Simulation summary

With DFT-HSE06, we obtain for cubic Ti15AgC16 (Im-3m) a density of states within about 0.4 eV of the Fermi energy of 0.137 states/eV per atom. Calculations on neutral zinc on the tungsten site in cubic WZn6 (Fm-3m) (28-atom supercell) with SCAN+rVV10 (remark: doubtful) yield a density of states within about 0.4 eV of the Fermi energy of 0.371 states/eV per atom. Calculations on an iron substitutional on silicon in hexagonal pentaniobium trisilicide (Nb5Si3) (P6_3/mcm) (1 of 12 replaced) with DFT-PBEsol yield a density of states within about 0.4 eV of the Fermi energy of 0.726 states/eV per atom. Calculations on a neutral vacant germanium site in orthorhombic La5Co2Ge (Fmmm) (32-atom supercell) with DFT-r2SCAN yield a density of states within about 0.4 eV of the Fermi energy of 0.902 states/eV per atom.